We ran r²SCAN+U on Ba10MgMn6O24F2 (P1) and found that its n(Ba 5p) per atom summed over filled states is 5.9, its barycentre of the filled part of the Ba 5p band referenced to the valence band edge E_v is -11.75 eV, its n(Mn 3d) per atom summed over filled states is 4.8, its barycentre of the filled part of the Mn 3d band referenced to the valence band edge E_v is -4.59 eV, its n(O 2p) per atom summed over filled states is 5.1 and its barycentre of the filled part of the O 2p band referenced to the valence band edge E_v is -3.30 eV.
When Sb2 Zr1 (I4/mcm) is calculated with r²SCAN, the n(Zr 4d) per atom summed over filled states is 3.2, the Zr 4d-band center vs. E_F (occupied states) is -2.24 eV, the n(Sb 5s) per atom summed over filled states is 1.6, the Sb 5s-band center vs. E_F (occupied states) is -9.55 eV, the n(Sb 5p) per atom summed over filled states is 3.4 and the Sb 5p-band center vs. E_F (occupied states) is -3.00 eV.
We ran r²SCAN on Ba2 In2 Zn3 (C2/m) and found that its n(In 5p) per atom summed over filled states is 3.1 and its In 5p-band center vs. E_F (occupied states) is -1.90 eV.
When Ga3 Ru4 Ti1 (I4/mmm) is calculated with r²SCAN, the n(Ti 3d) per atom summed over filled states is 2.7, the Ti 3d-band center vs. E_F (occupied states) is -2.29 eV, the n(Ru 4d) per atom summed over filled states is 7.4, the Ru 4d-band center vs. E_F (occupied states) is -2.18 eV, the n(Ga 4s) per atom summed over filled states is 1.0 and the Ga 4s-band center vs. E_F (occupied states) is -7.39 eV.
When F8 Mg2 Sr1 Zn1 (Cmmm) is calculated with r²SCAN, the n(Zn 3d) per atom summed over filled states is 10, the barycentre of the filled part of the Zn 3d band referenced to the valence band edge E_v is -2.44 eV, the n(F 2p) per atom summed over filled states is 5.8 and the barycentre of the filled part of the F 2p band referenced to the valence band edge E_v is -1.85 eV.
When Ag2 Bi4 La1 Y1 (P4mm) is calculated with r²SCAN+rVV10, the n(La 5d) per atom summed over filled states is 2.2, the La 5d-band center vs. E_F (occupied states) is -2.30 eV, the n(La 4f) per atom summed over filled states is 0.2, the La 4f-band center vs. E_F (occupied states) is -1.29 eV, the n(Y 4d) per atom summed over filled states is 2.1 and the Y 4d-band center vs. E_F (occupied states) is -2.34 eV.
When Ba6 Bi3 P1 (P21/c) is calculated with r²SCAN+rVV10, the n(P 3p) per atom summed over filled states is 5.0 and the barycentre of the filled part of the P 3p band referenced to the valence band edge E_v is -0.98 eV.
We ran r²SCAN+rVV10 on Sb2 Sn2 Y5 (Cmce) and found that its n(Sb 5s) per atom summed over filled states is 1.5, its Sb 5s-band center vs. E_F (occupied states) is -9.74 eV, its n(Sb 5p) per atom summed over filled states is 3.9 and its Sb 5p-band center vs. E_F (occupied states) is -2.91 eV.